r2SCAN with HSE06 band edges run on orthorhombic barium difluoride (space group Pnma, orthorhombic), Na(Ba), in the growth that favours it most (remark: further charges may be stable) finished: ΔH_f (E_F = E_VBM + E_g/2) = -1.50 eV
G0W0@r2SCAN, plus r2SCAN's shift by spin-orbit coupling run on tetragonal scheelite bismuth orthovanadate (space group I4₁/a, tetragonal), on the r2SCAN structure finished: theoretical min. direct gap = 3.24 eV
DFT (r2SCAN) run on YAgHg₂F₈ (space group I422, tetragonal) finished: absolute value of eQV_zz/h at the mercury nucleus = 170 MHz, highest Hg NQR frequency = 89.0 MHz
DFT (r2SCAN) run on CaAuSi (space group C2/m), 197Au Mössbauer spectrum finished: quadrupole splitting (QS) at the Au site = 2.48 mm/s, V_zz at the Au nucleus = 23.2 ×10²¹ V/m², asymmetry parameter of the electric field gradient at Au = 0.21
r2SCAN+SOC run on Mn₂Pd₄Pt₃ (space group C2/m, monoclinic) finished: m_L(Mn) with the spin axis along [0.21 0 1] = 0.019 Bohr magnetons, Mn orbital moment for magnetization along the b axis = 0.029 Bohr magnetons
DFT (r2SCAN) run on Ba₃Au₂Sn₂ (space group C2/m, monoclinic), 197Au Mössbauer resonance finished: quadrupole splitting (QS) at the Au site = 4.40 mm/s, V_zz at the Au nucleus = 40.1 ×10²¹ V/m², asymmetry parameter of the electric field gradient at Au = 0.45
r2SCAN+SOC run on Ti4MnCo3 (space group P4/mmm) finished: magnetocrystalline anisotropy constant = 0.017 MJ/m³, anisotropy energy E_ani = 0.0036 meV per magnetic atom, anisotropy field B_a = 0.18 T, magnetic hardness parameter κ = 0.62, BH_max limit = 11 kJ/m³
r2SCAN+rVV10 run on iridium(IV) fluoride (space group P2₁/c, monoclinic) finished: modulus of the Ir atomic spin moment with SO coupling = 0.27 Bohr magnetons
DFT (r2SCAN) run on Ti₃VCo₂ (space group P4/mmm, tetragonal) finished: elastic modulus c44 = 47.2 GPa, elastic modulus c66 = 58.9 GPa
r2SCAN+rVV10 run on MnIrSb₆ (space group C2/m, monoclinic) finished: absolute value of eQV_zz/h at the iridium nucleus = 53.7 MHz, highest Ir NQR frequency = 29.4 MHz
DFT (r2SCAN) run on Y₂Pd₅Au (space group Pbam, orthorhombic) finished: V_zz at the Au nucleus = -18.0 ×10²¹ V/m², asymmetry parameter of the electric field gradient at Au = 0.12, absolute value of eQV_zz/h at the gold nucleus = 238 MHz, highest Au NQR frequency = 119 MHz
DFT (r2SCAN) run on Cu₂Ga₂TeSe₃ (space group C2, monoclinic) finished: root mean square displacement (RMSD) of Cu along the crystallographic a axis at 298 K = 0.123 Å, b-axis RMS displacement of Cu at 298 K = 0.127 Å, root mean square atomic displacement (Cu, ∥ c, 298 K) = 0.125 Å, root mean square displacement (RMSD) of Ga along the crystallographic a axis at 298 K = 0.099 Å, b-axis RMS displacement of Ga at 298 K = 0.101 Å, root mean square atomic displacement (Ga, ∥ c, 298 K) = 0.101 Å
DFT (r2SCAN) run on Ca₄IrZn (space group C2/c, monoclinic), 193Ir Mössbauer resonance finished: quadrupole splitting (QS) at the Ir site = -4.79 mm/s, V_zz at the Ir nucleus = -31.1 ×10²¹ V/m², asymmetry parameter of the electric field gradient at Ir = 0.03
DFT (r2SCAN) run on SrLa₂Y (space group R-3m, rhombohedral) finished: asymmetry parameter of the electric field gradient at Y = 0.00
DFT (r2SCAN) run on Mn₃Al (space group Pmmm, orthorhombic) finished: Weiss temperature θ_W = -524 K
r2SCAN+rVV10 run on CsAuAmSe₃ (space group Cmcm, orthorhombic), 197Au Mössbauer resonance finished: quadrupole splitting (QS) at the Au site = -1.12 mm/s, V_zz at the Au nucleus = -10.6 ×10²¹ V/m², asymmetry parameter of the electric field gradient at Au = 0.03